Computed values

MACE-MPA-0 (machine-learned potential) gives Zr4NiBi2 [I4/mcm] a bulk modulus K of 68 GPa.
DFT-LDA gives VCr3Pt12 [Im-3m] a volume of 14.1 Å^3/atom.
rMS-RPBEl predicts that Nb3S4 [P63/m] has a DOS within ~0.4 eV of EF of 0.432 states/eV per atom.
SevenNet-l3i5 (machine-learned potential) predicts that ordered Mg0.25Cd0.25Zn0.5Te [Pm] has a formation energy from the elements of -0.56 eV atom⁻¹.
HSE06 hybrid DFT predicts that Pd substituting for Au (6-fold site) in Ca2Au9Sn [C2/m] (1 in 27) has a DOS within ~0.4 eV of EF of 0.282 states/eV per atom.
DFT (PBEsol) gives the (010) surface of LaRu2B2 [Fddd] (6.8 Å film) a DOS within ~0.2 eV of EF of 0.786 states/eV per atom.
HSE06 hybrid DFT gives the (010) surface of Ca2SnSe4 [Pbam] (5.8 Å film) an electron affinity of 3.91 eV.
DFT (PBEsol) predicts that the (11-20) surface of CsAgSnCl6 [P312] (10.2 Å film) has an ionization energy of 6.36 eV.
DFT (PBEsol) gives the SrHN (001) surface [Cmcm] (13.6 Å thick film) an electron affinity of 1.41 eV.
HSE06 hybrid DFT gives the neutral point defect Ga_As (next to 4 Ga) in Ga5AlAs2Sb4 [Cm] (36-atom supercell) a calculated largest energy gap near the Fermi level of 0.461 eV and a calculated electronic gap between occupied and empty levels of 0.000 eV.
PET-MAD-S 1.6 (machine-learned potential) gives the neutral point defect N_i in Y2IrGa [P4/mmm] (32-atom supercell, referenced to the pure elements) a formation energy E_f of -2.19 eV.
r2SCAN meta-GGA gives the neutral point defect Va_Pd in SrHfPd2 [P4/mmm] (32-atom supercell, referenced to the pure elements) a formation energy E_f of 2.15 eV.
r2SCAN meta-GGA predicts that Ga2PBi [I-42d] has a lattice parameter a of 5.903 Å and a c-axis lattice parameter of 11.63 Å.
r2SCAN meta-GGA gives Ca2Bi2O7 [Imma] a lattice parameter a of 7.655 Å, a b of 10.63 Å and a c-axis lattice parameter of 7.643 Å.
MS1 gives the point defect As_S (3-fold site) in Sb2S2Se [C2/m] (1/12 substitution) (remark: doubtful: it includes the strain energy of another functional's geometry) a substitution energy E_sub of 1.32 eV.
PET-OMAD-S (machine-learned potential) predicts that ordered CdGeAs0.75P1.25 [Cm] has a bulk modulus K of 60 GPa.